DFT results

orthorhombic ZrHfSr2P4 (Imma, orthorhombic) | PBEsol | E_f: -1.10 eV atom⁻¹
monoclinic ScBi2S4Cl (C2/m, monoclinic) | vdW-DF3-opt1 | volume per atom: 22.5 Å³ per atom
orthorhombic Hg3CdS2TeSe (Imm2, orthorhombic), Imm2 order with 50% unlike pairs | sX-LDA | calculated VBM–CBM gap: 0.00 eV
rhombohedral Ba2TlKBr6 (R3, rhombohedral) | r²SCAN | energy at which optical absorption first reaches 10 per micrometre: 4.911 eV | reflectivity at 589 nm: 8.152 % | real refractive index (589 nm): 1.799 | optical extinction coefficient at a wavelength of 589 nm: 0.000 | real refractive index (193 nm): 1.988 | optical extinction coefficient at a wavelength of 193 nm: 1.061
tetragonal Sc2GeTe4 (I-4m2, tetragonal) | AM05 | calculated VBM–CBM gap: 0.15 eV
monoclinic V2PtS6 (C2/m, monoclinic), at 3 GPa | HSE06+D3(BJ) | calculated VBM–CBM gap: 0.00 eV
orthorhombic Ga4Mn3 (Immm, orthorhombic) | PBEsol | volume per atom: 13.6 Å³ per atom
monoclinic Sn6AgNi2 (C2/m, monoclinic), +0.75% biaxial strain in the (001) plane | PBEsol | DOS near EF (about ±0.2 eV): 0.438 states/eV per atom | strain-induced change in total energy: 0.558 meV atom⁻¹ | average of the two in-plane principal stresses (tension taken as positive): 0.469 GPa
rhombohedral Zn2Be2STe3 (R3m, rhombohedral) | GAM | elastic constant C13: 21.56 GPa | elastic constant C33: 104.2 GPa | elastic constant C44: 27.10 GPa | Poisson's ratio (Hill): 0.232 | longitudinal sound speed in the polycrystalline material: 4.288 km/s | speed of sound (shear waves, polycrystal): 2.532 km/s
orthorhombic Cu4Au2Pt (Cmmm, orthorhombic) | EAM (force field) (remark: doubtful: it relaxed to a cell whose proportions differ from the given one's by over 8%; without LO-TO splitting) | maximum zone-center phonon frequency (no LO-TO splitting): 234 1/cm
Hf4Zr2GaBi2 (Amm2) | PBEsol | E_f: -0.41 eV atom⁻¹
orthorhombic Bi2Ca4SrO2 (Pmm2, orthorhombic) | AM05 | E_f: -1.87 eV atom⁻¹
hexagonal MoN (P6_3/mmc, hexagonal), +2.4% uniaxial strain along [1-100], other dimensions held | r²SCAN | DOS near EF (about ±0.2 eV): 0.375 states/eV per atom | uniaxial stress σ (positive in tension): 14.12 GPa
Ti3S2Se2Te2 (P3m1) | vdW-DF | DOS near EF (about ±0.2 eV): 0.372 states/eV per atom
tetragonal HfZr3CN3 (P4/mmm, tetragonal) | HSE06 | elastic constant C33: 567.5 GPa | elastic constant C44: 172.2 GPa | Poisson's ratio (Hill): 0.214 | longitudinal sound speed in the polycrystalline material: 7.741 km/s | speed of sound (shear waves, polycrystal): 4.669 km/s | elastic-constant Debye temperature TD: 670.7 K
B2 InPd | HSE06 | DOS near EF (about ±0.2 eV): 0.260 states/eV per atom | mean Fermi speed: 13.87 10⁵ m/s | G_VRH: 36.74 GPa | Young's modulus E in the Hill approximation: 100.6 GPa | elastic constant C11: 153.5 GPa | elastic constant C12: 115.1 GPa
CsMgF3 (Pm-3m), started as P4/mbm | r²SCAN | volume per atom: 14.8 Å³ per atom
Ba2RuFeO6 (I4/mmm) | PBEsol | DOS near EF (about ±0.4 eV): 0.663 states/eV per atom | near-EF spin polarization: 24.67 % | maximum site-projected spin moment: 3.712 μB
TaV3Co4Ge4 (Pm) | MACE-MPA-0 (machine-learned potential) | lowest zone-center optical phonon frequency (negative if imaginary): 72.30 1/cm
rhombohedral Mo5Ta2 (R-3m, rhombohedral), -1% biaxial strain in the (10-10) plane | PET-OMat-S (machine-learned potential) | volume per atom: 16.2 Å³ per atom
rhombohedral LuOH (R-3m, rhombohedral) | r²SCAN | bulk elastic modulus: 132 GPa
orthorhombic CdAu6As (Pmm2, orthorhombic) | PBEsol | volume per atom: 17.4 Å³ per atom
trigonal Sr2SH2 (P-3m1, trigonal), +6.75% shear strain between [1-100] and [0001] | r²SCAN | energy at which optical absorption first reaches 10 per micrometre: 3.607 eV | reflectivity at 589 nm: 12.52 % | real refractive index (589 nm): 2.095 | optical extinction coefficient at a wavelength of 589 nm: 0.000 | real refractive index (193 nm): 2.154 | optical extinction coefficient at a wavelength of 193 nm: 1.170
hexagonal ZnNi6Sc (P-6m2, hexagonal) | PBEsol | density ρ: 8.276 g/cc | average nearest-neighbor distance: 2.477 Å | unit-cell parameter a: 5.116 Å | lattice parameter c: 4.095 Å | average Sc-site bond length (12 nearest neighbors): 2.566 Å
orthorhombic Zn3FeO4 (Amm2, orthorhombic), spins parallel | PBEsol+U | calculated VBM–CBM gap: 0.78 eV
rhombohedral SnIn2Pd4Ca (R-3m, rhombohedral) | SOGGA | E_f: -0.60 eV atom⁻¹
monoclinic Nb3TaAs2P2 (Cm, monoclinic), +0.75% biaxial strain in the (001) plane | r²SCAN | unit-cell parameter a: 12.16 Å | cell length b: 3.418 Å | lattice parameter c: 6.757 Å | density ρ: 8.276 g/cc | average nearest-neighbor distance: 2.560 Å | distance from phosphorus to the closest atom in its first coordination shell: 2.529 Å
Cu3CS4 (I-42m), +1% uniaxial strain along [001], other dimensions held | r²SCAN | strain-induced change in total energy: 0.709 meV atom⁻¹ | uniaxial stress σ (positive in tension): 1.382 GPa
cubic K3SF (Pm-3m, cubic) | HSE06 | density ρ: 2.163 g/cc | average nearest-neighbor distance: 2.737 Å | unit-cell parameter a: 5.056 Å | average K-site bond length (2 nearest neighbors): 2.528 Å
rhombohedral Ti2MgC (R3m, rhombohedral) | r2SCAN+rVV10 | E_f: -0.56 eV atom⁻¹
CdV2O4 (Cmcm) | LDA (remark: not the ground state; doubtful: it includes the strain energy of another functional's geometry) | E_f: -2.20 eV atom⁻¹
Cd3STe2 (Imm2) | WC | G_VRH: 14.05 GPa | Young's modulus E in the Hill approximation: 38.48 GPa | Poisson's ratio (Hill): 0.370 | longitudinal sound speed in the polycrystalline material: 3.487 km/s | speed of sound (shear waves, polycrystal): 1.585 km/s